Simulation summary

KHgF3 (potassium mercury fluoride) (Pnma, No. 62) by HSE06 → calculated least direct gap 2.85 eV
Li2CdSiS4 (I-4, No. 82) by HSE06 → calculated least direct gap 4.48 eV, density 2.81 g/cm³, energy above competing phases -22 meV/atom [experiment: Li2CdSiS4 (orthorhombic, Pmn21): band gap 3.76 eV, density 2.88 g/cm³ (X-ray density)]
YAg2BiSe4 (yttrium silver bismuth selenide) (P3m1, No. 156) by HSE06 → calculated least direct gap 1.41 eV
SrMg3TiN4 (strontium magnesium titanium nitride) (Cm, No. 8) by HSE06 → calculated least direct gap 3.52 eV
TmN (Fm-3m) by HSE06 (remark: 4f levels left out) → calculated least direct gap 1.52 eV
Mn3(BF4)2F4 (C2, No. 5) by r²SCAN+U → calculated least direct gap 4.64 eV
CsBF4 (P4/n, No. 85) by HSE06 → calculated least direct gap 9.98 eV, density 3.43 g/cm³, energy above competing phases 17 meV/atom [experiment: CsBF4 (barite type, Pnma): density 3.305 g/cm³]
PdTa2S6 (C2/m) by HSE06+D3 → calculated least direct gap 0.60 eV, density 6.71 g/cm³, energy above competing phases -25 meV/atom
K2BiBr6 (potassium bismuth bromide) (P21/c, No. 14) by HSE06 → calculated least direct gap 0.67 eV
MgIn2Te4 (R-3m) by HSE06 → calculated least direct gap 0.96 eV
SrBe2F6 (strontium beryllium fluoride) (P2, No. 3) by r²SCAN0 → calculated least direct gap 11.30 eV, density 3.27 g/cm³, energy above competing phases 61 meV/atom
Li4Ca3V2N6 (lithium calcium vanadium nitride) (C2/m, No. 12) by HSE06 → calculated least direct gap 1.33 eV
Rb2PdI5 (rubidium palladium iodide) (C2/m, No. 12) by HSE06 → calculated least direct gap 0.85 eV
Cu2PtCl4F2 (C2/m, No. 12) by HSE06 → calculated least direct gap 2.71 eV
MgH2P2O5 (Pm) by PBE → calculated least direct gap 5.96 eV
Tl2InBr3 (thallium indium bromide) (Cmcm, No. 63) by HSE06 → calculated least direct gap 2.29 eV
Ba2LaCu2TaO8 (P4/mmm, No. 123) by r²SCAN → calculated least direct gap 0.88 eV
LiYSe2 (R-3m) by HSE06 → calculated least direct gap 3.66 eV
BiPtI (bismuth platinum iodide) (F-43m, No. 216) by HSE06 → calculated least direct gap 1.30 eV
ZnBe2MoN4 (P-42m) by r²SCANh → calculated least direct gap 3.03 eV, density 4.99 g/cm³
Cs2GeI4 (Fmm2, No. 42) by HSE06 → calculated least direct gap 1.41 eV
Lu4N2S3 (C2/m, No. 12) by HSE06 → calculated least direct gap 2.44 eV
double perovskite Ba2MgWO6 by HSE06 → calculated least direct gap 4.39 eV
RbLaSe2 (rubidium lanthanum selenide) (R-3m, No. 166) by HSE06 → calculated least direct gap 3.38 eV
Na3Li2Au3O4 (sodium lithium gold oxide) (P1, No. 1) by r²SCAN → calculated least direct gap 2.42 eV
ordered ZrI1.5Br0.5 (Cm, No. 8) by HSE06 → calculated least direct gap 0.74 eV
PtI2 (platinum iodide) (P41212, No. 92) by HSE06 → calculated least direct gap 1.73 eV
Cs2Se (Pnma) by HSE06 → calculated least direct gap 2.92 eV
Na5AuSb2 (R-3m) by HSE06 → calculated least direct gap 1.31 eV
ordered SnSe0.5S0.5 (P21/m, No. 11) by HSE06 → calculated least direct gap 1.08 eV
BaAg2Sc2S5 (barium silver scandium sulfide) (P4/mmm, No. 123) by HSE06 → calculated least direct gap 0.21 eV
MgB2O4 (Ama2, No. 40) by r²SCAN → calculated least direct gap 6.40 eV